Calculated properties

compound; symmetry; case; method; remark; result
Al3B4N7; R3m, #160; C-for-N substitution (site 5 of 7), 4.76% C doping; r²SCAN; -; "lattice constant a 2.815 Å; lattice constant c 48.53 Å; mean distance from the doped site to its nearest neighbour 1.536 Å; change in volume per atom 0.706 %"
Ca2PtP; Amm2, #38; (010) slab, d_slab = 8.6 Å; HISS; doubtful: it includes the strain energy of another functional's geometry; surface energy 0.81 J/m2
Y2Pt; Pnma, #62; (001) slab, d_slab = 4.4 Å; r²SCAN+D3(BJ)-ATM; doubtful: it includes the strain energy of another functional's geometry; surface energy 0.93 J/m2
Nb2MnSi2; P4/mbm, #127; (100) slab, d_slab = 12.6 Å; BEEF-vdW; not the ground state; magnetic moment 0.56 μB/atom
CoTeBr; C2/m, #12; neutral native Co interstitial, 36-site supercell; vdW-DF; -; "net spin moment of the cell 1.002 μB; largest spin moment on one atom 1.238 μB"
MgNiIn; Pnma, #62; -; LDA; -; theoretical band gap 0.00 eV
La2PdCu3Al4; P-4m2, #115; neutral Cu vacancy (4-fold site), relative to the pure elements, supercell of 40 atoms; PBEsol; -; formation energy 0.80 eV
Pb3Sn2Se4Te; R3m, #160; (11-20) slab, d_slab = 8.6 Å; LDA; -; electron affinity 3.97 eV